perovskite YGaO3 in Pnma, (100) surface, 11.1 Å film by HSE06 → computed band gap 4.36 eV
IrPt3Sb8 in R-3 by r2SCAN → lattice constant a 9.162 Å, lattice constant c 11.28 Å, density 10.64 g/cm³, mean distance to the nearest neighbour 2.666 Å, shortest distance between two atoms 2.651 Å
Sc3Pt2Au in P4/mmm, neutral Pt on the Au site, cell size N_atoms = 24 by r2SCAN → density of states within about 0.4 eV of the Fermi level 0.582 states/eV per atom
CaZnGe in P63/mmc, Ni substituting for Zn, 1 in 8 by r2SCAN → substitution energy 0.47 eV
Fe7Si in I4/mmm, (100) surface plane, film 9.8 angstroms in thickness by PBEsol → work function 5.02 eV
CaLaPdAu in F-43m, (110) surface, 5.1 Å film by HSEsol+SOC → work function 2.68 eV
Sr2NiAuN in P4/mmm by r2SCAN → density of states within about 0.4 eV of the Fermi level 0.483 states/eV per atom
LiCrBr4, sheet by PBEsol → ionization potential 6.05 eV
SrCl4 in P-1, Te-on-Cl substitution (site 3 of 4), 1 of 24 replaced by HSE06 (remark: doubtful) → computed widest gap near the Fermi level 1.575 eV
Fr3K2AgSb2 in R-3m, Te-on-Sb substitution, 1 of 8 replaced by HSE06 (remark: doubtful: it includes the strain energy of another functional's geometry) → substitution energy -0.39 eV
Ba3Nb4O12 in Im-3m, K substituting for Ba, 1 in 6 by HSE06 → density of states within about 0.4 eV of the Fermi level 0.141 states/eV per atom
Rb2MnHgCl6 in R-3 by HSE06 (remark: not the ground state) → mean electron mass 0.33 electron masses
MgZr3Sc3Sn in Pm by LDA (remark: doubtful: it includes the strain energy of another functional's geometry) → energy of mixing from MgZr6Sn and MgSc6Sn in the P-6m2 structure 25.32 meV/atom
SnSe2 in R-3m, two-dimensional (2D) nanosheet, 3-layer-thick film by HSE06+D3 → cleavage energy 0.21 J/m²
Hf3S2Se3Te in Cm, neutral Te-on-S antisite (site 2 of 2), 27-atom cell, from the pure elements by optB88-vdW (remark: doubtful: it includes the strain energy of another functional's geometry) → defect formation energy 1.53 eV
TiAuAl2 in P4/mmm by PET-MAD-S 1.6 (machine-learned potential) → volume 15.6 Å³ per atom
SrMg5 in P4/mmm, Zr-on-Sr substitution, 1 of 9 replaced by MGGAC (remark: doubtful) → density of states within about 0.4 eV of the Fermi level 0.390 states/eV per atom
Ti4AuZn in P4/mmm by WC → density of states within about 0.4 eV of the Fermi level 0.791 states/eV per atom
RhPt2, (001)-oriented slab, thickness ≈ 12 Å, Ni substituted for the outermost Pt by r2SCAN → density of states within about 0.2 eV of the Fermi level 1.263 states/eV per atom, spin polarisation near the Fermi level -34.03 %, largest spin moment on one atom 1.342 μB
NbRuCu in I4mm, Ti-on-Nb substitution, 1 of 9 replaced by HSE06 → density of states within about 0.4 eV of the Fermi level 0.161 states/eV per atom
WRh2 in Pnma by r2SCAN → computed band gap 0.00 eV
W2Co3Cu3 in R32 by LAK (remark: doubtful: it includes the strain energy of another functional's geometry) → energy of formation 0.46 eV per atom
Co2MoSi3 in R3m, Sb substituting for Si (site 1 of 3), 1 in 12 by PET-MAD-S 1.6 (machine-learned potential) → substitution energy 1.60 eV
Na3Sr3Sb2Bi, (10-10)-oriented slab, ca. 14 Å thick, in the ordered crystal's own setting, outermost Sr sites occupied by Eu by r2SCAN → ionization potential 2.63 eV